PBE predicts that a sheet of CdGeBr2Cl4 (remark: doubtful: it includes the strain energy of another functional's geometry) has an E_mix (reference: CdGeBr6 and CdGeCl6 sheets of the same type) of 1.403 meV per atom.